Calculations on aluminum nitride (space group Fm-3m, no. 225) with PBE+rVV10L yield a G_VRH of 219.3 GPa, an E_Hill of 511.3 GPa, a single-crystal elastic constant C11 of 433.0 GPa, a single-crystal elastic constant C12 of 165.9 GPa and a single-crystal elastic constant C44 of 305.8 GPa. Measurements on AlN (P63mc) find a shear modulus of 131 GPa. Measurements on AlN (phase not stated) find a Young's modulus of 300 GPa (ceramic, solid-phase sintered).